{"compound": "SrAlGe", "space_group": "P-6m2", "system": "(11-20) surface, 12.9 Å film", "method": "PBEsol", "workfunction [eV]": 3.80}
{"compound": "CoNiSi₄ (0 0 1) surface", "space_group": "C2/m", "system": "19.2 Å thick", "method": "WC", "workfunction [eV]": 4.92}
{"compound": "H₄Li₄Rh (0 0 1) surface", "space_group": "I4/m", "system": "4.1 Å thick", "method": "r2SCAN", "workfunction [eV]": 3.00}
{"compound": "Ag₃Sn", "system": "slab model of the (100) surface, around 7 angstroms thick, outermost silver swapped out for palladium", "method": "WC", "workfunction [eV]": 4.60}
{"compound": "TaW₂ (1 0 0) surface", "space_group": "Fmmm", "system": "6.4 Å thick", "method": "PBE", "remark": "doubtful: the cell's symmetry or starting geometry may have kept it from a lower structure", "workfunction [eV]": 4.03}
{"compound": "NiPdSi₂ (0 1 0) surface", "space_group": "Pmc2₁", "system": "17.5 Å thick", "method": "PBEsol", "workfunction [eV]": 4.38}
{"compound": "Fe₆Mn (0 0 1) surface", "space_group": "C2/m", "system": "11.3 Å thick", "method": "PBE", "remark": "doubtful", "workfunction [eV]": 4.18}
{"compound": "TiZrC2", "space_group": "P4/mmm", "system": "(110) surface, 15.9 Å film", "method": "PBE", "workfunction [eV]": 4.08}